crystal	case	method	remark	base-10 logarithm of the zero-point-corrected forward rate in s⁻¹ at 125 °C	base-10 logarithm of the zero-point-corrected forward rate in s⁻¹ at 400 °C
normally bonded Si-Si pair close to the interface in SiO2-on-Si(001) model 3	1.6 Å into the Si from interface 1, total charge +1, reaction: Si-H-Si → Si-Si + H on a nearby anion	HSE06 + transition-state theory with a kT/h prefactor	one path at one site in one model; not checked against measurements	-4.5	2.8